First-principles data

When an O atom (bonded to 1 In, 1 Ga and 1 Zn; 3.63 Å from the defect) at interstitial H (charge -1; as a hydroxyl; nearest metals Ga at 2.5 Å, Zn at 2.5 Å, In at 2.6 Å, In at 2.6 Å and Zn at 3.3 Å) in melt-quenched amorphous InGaZnO$_4$ (quench rate 3 K/ps) is calculated with DFT (r2SCAN) (remark: not checked against measurements; a learned potential made the glass; it may ionize in a larger cell; metals trap two of the electrons, and in HSE06 such forms are almost never as stable as charge +1; without the cell's charged background, about 0.2 eV higher per unit of positive charge; with the core hole its sign may differ), the initial-state O 1s binding-energy shift (relative to its element's mean in the defect-free film) is -0.36 eV and the initial-state O 1s binding-energy shift (relative to the same atom without the defect) is -0.03 eV.

When an O atom (bonded to 2 Ga and 1 Zn; 3.12 Å from the defect) at interstitial H (charge +1; as a hydroxyl; nearest metals Zn at 2.4 Å, Ga at 2.6 Å, Ga at 2.6 Å, Zn at 2.8 Å and Zn at 2.8 Å) in amorphous GaZnO_x (Ga/Zn = 5/1) is calculated with DFT (r2SCAN) (remark: not checked against measurements; a learned potential made the glass; without the cell's charged background, about 0.2 eV higher per unit of positive charge; with the core hole its sign may differ), the initial-state O 1s binding-energy shift (relative to its element's mean in the defect-free film) is -0.36 eV and the initial-state O 1s binding-energy shift (relative to the same atom without the defect) is 0.10 eV.

We ran DFT (r2SCAN) on an O atom (bonded to 1 In and 3 Ga; 2.64 Å from the defect) at interstitial H (charge -1; as H on metal; nearest metals Ga at 1.7 Å, Ga at 2.2 Å, In at 2.3 Å, In at 2.9 Å and Ga at 3.1 Å) in amorphous InGaO_x (In/Ga = 1/1) (remark: not checked against measurements; a learned potential made the glass; usually not the lowest form at this charge; includes a lasting rearrangement of the glass; without the cell's charged background, about 0.2 eV higher per unit of positive charge; with the core hole its sign may differ) and found that its initial-state O 1s binding-energy shift (relative to its element's mean in the defect-free film) is -0.14 eV and its initial-state O 1s binding-energy shift (relative to the same atom without the defect) is -0.14 eV.